[r2SCAN] wurtzite AlN with 8.33% Lu on the cation sublattice, (0001) film, -2% epitaxial strain, one Al₄₄Lu₄N₄₈ SQS supercell (remark: not checked against measurements): a-axis lattice parameter = 3.097 Å, c-axis lattice constant = 5.085 Å
[r2SCAN+rVV10] La-substituted Al₀.₆₇Sc₀.₃₃N in the layered hexagonal phase, kept flat, with La at 8.33% cation-site occupancy, εxx = εyy = -1% referred to the wurtzite phase's (0001) plane, one SQS realization, Al₂₈Sc₁₆La₄N₄₈ (remark: not checked against measurements): a-axis lattice parameter = 3.296 Å, c-axis lattice constant = 4.726 Å